gaseous Si(NH2)(OMe)3, name: aminotrimethoxysilane by binary-encounter-Bethe (BEB) theory on G0W0 levels//ωB97X-D3(BJ) (remark: not checked against measurements) => total electron-impact ionization cross section at 12 eV 0.446 Å², total electron-impact ionization cross section at 15 eV 2.03 Å², total electron-impact ionization cross section at 20 eV 6.02 Å², total electron-impact ionization cross section at 30 eV 12.3 Å², total electron-impact ionization cross section at 50 eV 18.1 Å², total electron-impact ionization cross section at 70 eV 19.6 Å²
gaseous Si(CF3)F2, name: difluoro(trifluoromethyl)silicon by binary-encounter-Bethe (BEB) theory on G0W0 levels//ωB97X-D3(BJ) (remark: not checked against measurements) => total electron-impact ionization cross section at 12 eV 0.0803 Å², total electron-impact ionization cross section at 15 eV 0.287 Å², total electron-impact ionization cross section at 20 eV 1.35 Å², total electron-impact ionization cross section at 30 eV 4.29 Å², total electron-impact ionization cross section at 50 eV 7.57 Å², total electron-impact ionization cross section at 70 eV 8.98 Å²